DFT results

[DFT-PBEsol] IrLiS2 in P-3m1, No. 164: hole mass (harmonic mean over directions) = 0.731 m_e, shear modulus (Hill average) = 45.12 GPa, Young's modulus (Hill average) = 113.9 GPa, elastic constant C11 = 205.0 GPa, elastic constant C12 = 67.90 GPa
[DFT-PBEsol] GaNi2Ge in P63/mmc, No. 194: density of states within about 0.2 eV of the Fermi level = 0.318 states/eV per atom, shear modulus (Hill average) = 37.27 GPa, Young's modulus (Hill average) = 103.5 GPa, elastic constant C11 = 240.9 GPa, elastic constant C12 = 97.12 GPa, elastic constant C13 = 122.3 GPa
[SCAN0] TlCs2Cl3 in Immm, No. 71, +1.5% biaxial strain in the (001) plane: computed smallest direct gap = 6.085 eV
[PET-OMat-S (machine-learned potential)] MgSn3SSe3 in R3m, No. 160: shear modulus (Hill average) = 18.19 GPa, Young's modulus (Hill average) = 46.66 GPa, elastic constant C11 = 62.30 GPa, elastic constant C12 = 27.77 GPa, elastic constant C13 = 24.29 GPa, elastic constant C33 = 47.87 GPa
[HSEsol] Hg4MgSTe4 in Imm2, No. 44: computed smallest direct gap = 0.204 eV
[PET-OMat-S (machine-learned potential)] indium(III) nitride in P-6m2, No. 187: formation energy = 0.58 eV per atom; vs lab value: InN (P63mc): formation enthalpy -4.2 kcal/mol (298 K)
[PET-OMat-S (machine-learned potential)] Y4AsP2Se in P2/m, No. 10, +1.5% biaxial strain in the (001) plane: lowest optical phonon at the zone centre (negative if imaginary) = 97.17 cm⁻¹
[rVV10] MgPbSe2 in R3m, No. 160: volume = 29.9 Å³ per atom
[PBEsol+DMFT] ScNbP2 in R-3m, on the lattice of ScZrP2: computed band gap = 0.00 eV
[r2SCAN+rVV10] Zr2N2Te in P63/mmc, -2% biaxial strain in the (0001) plane: computed band gap = 0.00 eV
[PET-OMat-S (machine-learned potential)] CuZn2AlSe4 in I-42m: formation energy = -0.67 eV per atom
[LC-ωPBE] antifluorite lithium telluride in Fm-3m, No. 225, -1.5% biaxial strain in the (001) plane, other dimensions held (remark: without LO-TO splitting): highest zone-center phonon = 337 cm⁻¹